Relaxed structures from a DFT study of a Si dangling bond (backed by three N) near the interface of Si3N4 on GaN(1-100)

They can include metastable forms and reference structures, such as a clean host or a free molecule. Learned potentials proposed many of the starting structures, and made any amorphous part.

A periodic cell (Ga160H35N300Si100, net moment 1 μB), relaxed in HSE06:
595
Lattice="12.7344 10.3688 0 -12.7344 10.3688 0 -0.7444 -0.0573 24.4299" pbc="T T T"
Ga -1.797 2.437 0.527
N 4.557 4.467 0.529
Ga -8.052 12.787 0.452
Ga -1.796 12.806 0.528
Ga 4.683 12.789 0.452
Ga -4.951 12.96 0.452
Ga 7.783 12.962 0.452
N 4.557 14.838 0.527
N -11.31 9.606 0.617
N 1.426 9.607 0.619
Ga 1.464 2.526 0.659
N -5.045 4.608 0.7
N 1.292 4.575 0.698
N -1.891 9.689 0.692
N 10.842 9.69 0.691
Ga 1.465 12.895 0.661
N 1.292 14.943 0.698
N -5.044 14.976 0.699
N -1.909 4.457 0.751
N -1.908 14.824 0.752
Ga -8.184 7.749 0.929
Ga -1.9 7.725 0.93
Ga 1.278 7.685 0.912
Ga 4.552 7.748 0.93
N -8.003 9.689 0.853
N 4.733 9.689 0.855
Ga -1.9 18.093 0.931
Ga 1.278 18.053 0.911
Ga -5.022 7.711 0.963
Ga 7.712 7.71 0.962
N -4.967 9.65 0.98
N 7.767 9.649 0.979
Ga -0.194 10.334 1.52
Ga 12.539 10.334 1.518
N -3.398 12.317 1.543
N 9.336 12.317 1.542
N -0.194 1.919 1.554
Ga 2.952 5.134 1.577
Ga -9.706 10.338 1.635
Ga 3.03 10.339 1.638
N -9.642 12.298 1.598
N -0.193 12.288 1.556
N 3.094 12.299 1.6
N -6.482 12.357 1.579
N 6.252 12.358 1.579
Ga 2.952 15.503 1.577
Ga -3.458 5.137 1.739
Ga -0.293 5.143 1.693
Ga 6.103 5.127 1.685
Ga -3.381 10.379 1.735
Ga 9.353 10.379 1.734
Ga -3.457 15.505 1.739
Ga -0.293 15.512 1.693
Ga 6.102 15.496 1.685
N -6.634 7.063 1.837
N -0.32 7.102 1.848
N 2.913 7.085 1.754
N 6.101 7.062 1.838
Ga -6.516 10.421 1.792
Ga 6.219 10.421 1.793
N -0.321 17.47 1.848
N 2.912 17.453 1.754
N -3.453 7.075 1.878
N -3.454 17.444 1.878
Ga -0.213 2.541 3.434
Ga 3.022 2.559 3.444
N 2.971 4.514 3.441
N -0.207 9.719 3.423
Ga -3.395 12.924 3.444
Ga -0.213 12.909 3.436
Ga 3.022 12.928 3.446
Ga 9.338 12.925 3.443
N 2.97 14.883 3.442
N -0.208 20.088 3.421
N -3.429 4.496 3.547
N -0.243 4.493 3.513
N -9.757 9.7 3.472
N 2.977 9.7 3.474
Ga -6.553 12.939 3.455
Ga 6.181 12.94 3.455
N -6.606 14.879 3.51
N -3.429 14.865 3.548
N -0.243 14.861 3.513
N 6.128 14.879 3.51
Ga 2.938 7.735 3.57
Ga -6.606 7.75 3.62
Ga -3.423 7.751 3.647
Ga -0.256 7.76 3.62
Ga 6.129 7.75 3.62
Ga 9.311 7.751 3.647
N -6.568 9.714 3.586
N -3.378 9.715 3.553
N 6.167 9.714 3.586
N 9.355 9.715 3.552
Ga -0.256 18.128 3.619
Ga 2.938 18.104 3.57
N -1.798 1.927 4.391
N 1.399 1.933 4.368
Ga 1.372 5.14 4.404
Ga 4.536 5.154 4.431
Ga -11.358 10.348 4.38
Ga -8.182 10.349 4.441
Ga -1.771 10.347 4.424
Ga 1.377 10.348 4.382
Ga 4.553 10.349 4.442
Ga 10.963 10.347 4.422
N -8.143 12.3 4.41
N -4.973 12.302 4.411
N -1.798 12.296 4.392
N 1.4 12.301 4.37
N 4.592 12.301 4.411
N 7.761 12.302 4.411
Ga 1.371 15.508 4.404
Ga 4.535 15.523 4.431
Ga -1.824 5.142 4.461
Ga -5.018 5.153 4.462
N -8.211 7.108 4.495
N -5.022 7.105 4.528
N -1.832 7.098 4.534
N 1.353 7.099 4.482
N 4.524 7.108 4.496
N 7.712 7.105 4.529
Ga -4.972 10.353 4.471
Ga 7.763 10.354 4.471
Ga -5.018 15.522 4.462
Ga -1.824 15.51 4.461
N -1.832 17.467 4.533
N 1.353 17.468 4.481
Ga 1.388 2.56 6.234
N -11.357 9.702 6.226
N 1.378 9.703 6.23
Ga 1.388 12.928 6.236
Ga -1.798 2.554 6.257
N -5.01 4.515 6.292
N -1.82 4.504 6.296
N 1.383 4.513 6.254
N 4.554 4.522 6.272
Ga -5.012 7.749 6.343
Ga -1.825 7.739 6.345
Ga 1.366 7.742 6.304
Ga 7.722 7.749 6.343
Ga -8.193 7.753 6.319
Ga 4.543 7.753 6.32
N -8.188 9.709 6.269
N -4.98 9.704 6.285
N -1.78 9.699 6.264
N 4.546 9.71 6.27
N 7.754 9.704 6.285
N 10.954 9.699 6.262
Ga -8.16 12.94 6.261
Ga -4.983 12.935 6.269
Ga -1.798 12.922 6.258
Ga 4.574 12.939 6.262
Ga 7.751 12.936 6.269
N -5.01 14.883 6.292
N -1.821 14.873 6.296
N 1.382 14.881 6.255
N 4.553 14.891 6.272
Ga -1.826 18.108 6.344
Ga 1.365 18.11 6.303
N -0.195 1.919 7.185
Ga -3.42 5.141 7.225
Ga -0.212 5.135 7.195
Ga 2.967 5.155 7.204
Ga 6.139 5.16 7.223
N -6.607 7.115 7.245
N -3.425 7.095 7.247
N -0.222 7.092 7.221
N 2.953 7.11 7.225
N 6.128 7.115 7.246
Ga -12.926 10.333 7.186
Ga -9.782 10.348 7.176
Ga -3.378 10.337 7.174
Ga -0.191 10.332 7.189
Ga 2.953 10.347 7.179
Ga 9.356 10.338 7.173
Ga -6.584 10.355 7.165
Ga 6.15 10.355 7.166
N -9.759 12.304 7.184
N -6.576 12.31 7.208
N -3.387 12.292 7.194
N -0.195 12.287 7.187
N 2.976 12.304 7.186
N 6.158 12.31 7.209
N 9.347 12.293 7.193
Ga -3.42 15.51 7.226
Ga -0.213 15.503 7.196
Ga 2.966 15.523 7.205
Ga 6.139 15.529 7.223
N -3.426 17.464 7.247
N -0.223 17.46 7.219
N 2.951 17.478 7.223
Ga -0.187 2.535 9.047
Ga -3.386 2.553 9.049
N -0.205 4.487 9.031
Ga -0.237 7.725 9.045
Ga -9.78 7.755 9.047
Ga 2.957 7.756 9.049
N -9.772 9.712 9.009
N -6.58 9.725 8.976
N -3.386 9.68 8.984
N -0.177 9.682 9.026
N 2.966 9.713 9.013
N 6.154 9.725 8.976
N 9.347 9.681 8.983
Ga -3.385 12.92 9.049
Ga -0.188 12.903 9.049
Ga -9.749 12.953 9.032
Ga 2.985 12.951 9.035
N -0.207 14.855 9.032
Ga -0.239 18.093 9.044
N -0.177 20.05 9.021
N -3.437 4.501 9.064
N 2.987 4.533 9.052
Ga -3.445 7.725 9.079
Ga -6.6 7.768 9.076
Ga 6.136 7.769 9.078
Ga -6.569 12.961 9.066
Ga 6.165 12.961 9.066
N -6.586 14.905 9.062
N -3.438 14.869 9.065
N 2.986 14.901 9.052
N 6.147 14.905 9.061
Ga -3.446 18.094 9.078
Ga -1.819 5.095 9.947
N -1.838 7.049 9.941
Ga -1.795 10.289 9.91
Ga 10.94 10.29 9.905
Ga -8.165 10.401 9.87
Ga -4.975 10.35 9.872
Ga 4.573 10.401 9.876
Ga 7.758 10.352 9.871
Ga -1.82 15.463 9.949
N -1.84 17.416 9.94
N 1.354 17.462 9.948
N -1.782 1.877 9.966
N 1.422 1.91 9.991
Ga 1.382 5.133 9.962
Ga -5.022 5.155 10.043
Ga 4.579 5.177 10.016
N -8.199 7.128 9.984
N -5.038 7.107 10.038
N 1.357 7.094 9.95
N 4.538 7.13 9.989
N 7.697 7.107 10.04
Ga -11.334 10.323 9.991
Ga 1.403 10.322 9.994
N -1.783 12.244 9.969
N -4.97 12.314 9.995
N 1.422 12.277 9.993
N 7.764 12.316 9.996
N -8.178 12.361 10.007
N 4.558 12.361 10.01
Ga -5.022 15.524 10.044
Ga 1.38 15.501 9.963
Ga 4.578 15.544 10.015
N -4.971 9.684 11.638
N 7.762 9.687 11.637
N -8.117 9.78 11.642
N 4.626 9.782 11.65
N -1.781 9.587 11.691
N 10.955 9.587 11.683
Ga -1.754 2.461 11.823
Ga 1.464 2.526 11.835
N -1.827 4.403 11.751
N 1.412 4.471 11.785
Ga -1.893 7.644 11.765
Ga 1.306 7.736 11.757
Ga -8.246 7.823 11.785
Ga 4.497 7.826 11.791
Ga -1.756 12.826 11.827
Ga 1.463 12.892 11.838
N -1.83 14.768 11.753
N 1.409 14.836 11.786
Ga -1.898 18.013 11.763
Ga 1.299 18.104 11.754
N -5.073 4.549 11.906
N 4.614 4.619 11.883
Ga -5.078 7.762 11.896
Ga 7.66 7.764 11.899
N -11.298 9.693 11.853
N 1.443 9.693 11.858
Ga -8.165 13.04 11.873
Ga -4.933 12.963 11.858
Ga 4.571 13.039 11.876
Ga 7.802 12.965 11.859
N -5.072 14.916 11.906
N 4.613 14.986 11.883
Ga -6.505 10.414 12.543
N -0.292 6.964 12.638
Ga -3.37 10.145 12.62
Ga 9.368 10.151 12.608
Ga 6.238 10.415 12.559
N -6.557 12.335 12.646
N -0.299 17.328 12.634
N -0.091 1.856 12.749
Ga -0.23 4.965 12.708
N 2.865 7.104 12.708
Ga -12.959 10.249 12.747
Ga -0.222 10.246 12.748
N 6.18 12.336 12.653
Ga -0.232 15.329 12.709
N 2.857 17.469 12.705
Ga -3.397 4.961 12.785
Ga 2.95 5.168 12.763
N -3.459 6.943 12.765
Ga -9.594 10.334 12.765
Ga 3.148 10.334 12.771
N -3.349 12.104 12.787
N 9.389 12.11 12.785
N -0.092 12.22 12.752
Ga -3.398 15.328 12.788
Ga 2.947 15.535 12.763
N -3.459 17.309 12.767
N -6.73 7.371 12.934
N 6.011 7.372 12.943
Ga -6.612 5.302 13.043
Ga 6.125 5.301 13.041
N -9.697 12.299 12.981
N 3.038 12.298 12.983
H -6.565 12.511 13.65
H 6.173 12.519 13.656
N -8.888 9.164 14.136
N 3.864 9.165 14.144
H -0.753 9.87 14.141
H -0.765 20.249 14.137
Si -10.062 7.981 14.229
Si 2.689 7.983 14.233
N -3.763 9.198 14.205
N 8.98 9.202 14.186
Si -0.285 7.42 14.305
Si -0.296 17.786 14.3
N -3.427 3.887 14.367
N -0.308 4.052 14.35
N 3.173 4.351 14.415
Si -3.45 7.541 14.442
Si -7.276 8.553 14.352
Si 5.477 8.556 14.367
N -6.357 9.966 14.368
N 6.399 9.966 14.39
N -3.432 14.248 14.368
N -0.309 14.413 14.352
N 3.172 14.719 14.415
Si -3.452 17.914 14.444
Si -3.14 2.2 14.504
Si -0.1 2.391 14.455
Si -3.149 12.56 14.507
Si -0.103 12.753 14.459
N 1.075 8.446 14.618
N 1.058 18.816 14.61
Si -9.823 13.037 14.651
Si 2.912 13.037 14.652
N -1.845 7.504 14.961
N -6.719 15.368 14.99
N 6.018 15.371 14.992
N -1.85 17.872 14.966
N -1.558 1.783 15.117
N -1.564 12.143 15.118
Si -4.852 10.039 15.183
Si 7.917 10.045 15.188
N 1.401 2.154 15.393
N 0.3 6.29 15.432
N 1.402 12.518 15.397
N 0.291 16.656 15.425
H -1.555 0.867 15.547
Si 4.474 4.427 15.53
N -4.312 6.323 15.486
H -1.559 11.224 15.541
Si 4.476 14.798 15.528
N -4.313 16.685 15.486
N -4.148 11.596 15.623
N 8.604 11.606 15.624
N 2.898 7.158 15.697
N 2.874 17.527 15.696
N -7.16 7.58 15.754
N 5.61 7.591 15.777
N -8.471 13.03 15.814
N 4.267 13.031 15.812
Si -3.555 4.688 15.851
Si -0.362 4.828 15.852
H -1.79 7.276 15.946
Si -3.555 15.048 15.852
Si -0.363 15.194 15.852
H -1.794 17.635 15.948
Si -5.976 6.31 16.033
Si 6.762 6.289 16.033
Si 1.291 7.449 16.1
Si 1.271 17.823 16.096
H 7.323 13.898 16.45
N -1.96 4.859 16.514
N -5.036 9.041 16.541
H -5.409 13.884 16.451
N -1.961 15.218 16.514
N 7.819 9.055 16.559
Si -8.54 7.123 16.695
Si 4.216 7.127 16.703
H 6.88 8.68 16.681
H -6.011 8.789 16.672
N -4.485 3.567 16.872
N -10.537 10.482 16.9
N 2.221 10.482 16.907
N -4.484 13.925 16.875
N 4.275 5.382 16.988
N 4.263 15.749 16.986
Si 1.601 1.761 17.138
H 1.569 4.863 17.13
Si 1.612 12.127 17.141
H 1.568 15.241 17.128
N 0.632 4.493 17.239
N 0.632 14.869 17.239
Si -4.089 12.248 17.291
Si 8.65 12.262 17.288
Si -8.329 12.615 17.478
Si 4.413 12.618 17.476
N 0.795 8.025 17.572
H -2.835 9.785 17.598
N 0.766 18.403 17.562
N -6.128 6.263 17.893
N 6.615 6.256 17.9
Si -11.736 9.733 17.855
Si 1.033 9.725 17.865
N -0.696 9.945 17.947
N -0.746 20.312 17.927
Si -4.214 9.471 17.951
Si 8.598 9.502 17.997
N -7.977 10.974 18.035
N 4.773 10.979 18.033
Si -1.875 5.34 18.125
N -8.905 8.107 18.08
N 3.845 8.106 18.088
Si -9.334 9.848 18.1
Si 3.424 9.849 18.107
N -9.906 12.894 18.142
N 2.837 12.896 18.143
Si -1.877 15.696 18.126
N -7.123 13.659 18.24
N 5.614 13.666 18.238
N 0.216 1.988 18.268
N -2.648 2.125 18.279
Si 5.375 5.092 18.257
N -1.83 7.034 18.311
N -5.014 11.038 18.293
N 7.73 11.062 18.296
N 0.231 12.363 18.271
N -2.644 12.476 18.28
Si 5.369 15.466 18.251
N -1.836 17.386 18.314
Si -0.654 8.212 18.471
Si -0.683 18.585 18.463
Si -1.269 1.042 18.702
Si 0.357 3.689 18.728
Si -1.241 11.413 18.71
Si 0.363 14.063 18.727
H 2.337 6.19 18.856
H 2.331 16.558 18.853
N -3.405 5.135 18.974
N -4.28 8.078 18.962
N 8.472 8.076 18.974
Si -6.542 10.647 19.02
Si 6.205 10.653 19.018
N -3.406 15.489 18.977
N -1.169 4.217 19.243
N -10.676 9.85 19.234
N 2.086 9.849 19.245
N -1.168 14.575 19.242
Si -5.884 7.511 19.272
Si 6.863 7.517 19.271
Si -2.783 3.524 19.414
Si -3.203 6.843 19.39
Si 3.419 6.999 19.413
N -6.702 9.007 19.395
N 6.048 9.014 19.392
Si -2.781 13.877 19.413
Si -3.2 17.194 19.399
Si 3.412 17.372 19.407
N 4.763 5.853 19.71
N 4.762 16.231 19.706
Si 2.746 2.888 19.863
N 1.556 4.169 19.919
H -5.234 4.355 19.895
Si -6.948 13.138 19.907
Si 5.788 13.143 19.905
Si 2.75 13.26 19.863
N 1.559 14.541 19.918
H -5.233 14.716 19.895
N -0.149 8.368 20.079
H -7.4 8.932 20.128
H 5.349 8.938 20.126
N -0.168 18.746 20.069
N -1.689 10.828 20.364
N 11.033 10.832 20.364
Si -11.271 8.924 20.514
Si 1.479 8.925 20.522
N -6.726 11.543 20.507
N 6.012 11.547 20.507
N -8.431 13.637 20.501
N 4.307 13.643 20.5
N -5.785 14.207 20.588
N 6.948 14.215 20.588
N -9.932 7.832 20.806
N 2.813 7.826 20.813
N -3.295 2.833 20.934
N -3.293 13.192 20.934
H -0.674 3.349 20.953
N -2.767 6.888 21.01
N -5.858 7.232 21.001
N 6.874 7.234 20.999
N -10.633 12.182 21.003
N 2.106 12.186 21.004
H -0.672 13.717 20.955
N -2.766 17.242 21.018
Si 4.772 4.798 21.112
Si 4.775 15.174 21.109
H -2.06 6.18 21.22
Si -0.866 9.506 21.168
H -2.061 16.535 21.235
Si -0.876 19.879 21.165
H -5.76 6.273 21.291
H 6.953 6.272 21.288
H -9.979 11.512 21.379
H 2.762 11.517 21.379
Si 1.741 4.976 21.468
Si 1.743 15.348 21.467
Si -2.127 1.71 21.558
N -0.65 2.536 21.558
Si -2.121 12.074 21.559
N -0.646 12.904 21.559
N -12.054 9.771 21.809
N 0.689 9.774 21.812
N 3.343 5.215 21.879
Si -4.719 13.599 21.879
Si 8.013 13.605 21.878
N 3.345 15.593 21.874
Si 0.943 2.318 22.152
Si 0.948 12.689 22.153
Si -6.854 11.378 22.297
Si 5.881 11.381 22.297
N 1.156 6.383 22.364
Si -2.963 7.826 22.388
Si -5.803 8.268 22.442
Si 6.93 8.267 22.442
N 1.153 16.754 22.361
Si -2.964 18.191 22.389
H -1.175 3.908 22.472
Si 2.616 7.442 22.502
N -1.767 9.057 22.528
H -1.173 14.275 22.474
Si 2.613 17.813 22.497
N -1.771 19.425 22.527
N -4.227 9.032 22.649
N 8.506 9.028 22.649
N 1.205 3.914 22.664
N -6.998 9.589 22.671
N 5.738 9.591 22.671
N 1.209 14.285 22.664
N -7.161 15.218 22.683
N 5.572 15.222 22.683
N -4.294 4.603 22.859
N -1.288 4.849 22.866
N -5.625 12.472 22.908
N 7.109 12.476 22.907
N -4.292 14.966 22.859
N -1.287 15.216 22.867
N -10.054 9.179 23.102
N 2.684 9.177 23.107
N -2.604 11.687 23.197
N 10.126 11.687 23.195
N -8.31 11.621 23.303
N 4.425 11.622 23.304
Si 0.324 5.193 23.431
Si 4.069 5.291 23.432
Si -2.907 10.018 23.386
Si 9.825 10.017 23.385
Si -11.526 10.074 23.382
Si 1.213 10.076 23.386
Si 0.325 15.562 23.431
Si 4.067 15.664 23.43
Si -5.747 5.334 23.523
Si -8.557 9.92 23.53
Si 4.18 9.92 23.531
Si -5.746 15.7 23.522
N 1.012 1.383 23.561
Si -2.789 5.157 23.581
N -5.847 7.03 23.646
N 6.886 7.028 23.645
N 1.018 11.754 23.563
Si -2.789 15.523 23.582
N -2.853 6.819 23.734
N -8.999 6.925 23.679
N 3.739 6.922 23.681
N -2.854 17.186 23.736
H 0.003 6.812 24.086
H 0.004 17.179 24.086
H -5.77 9.848 24.425
H 6.963 9.847 24.425
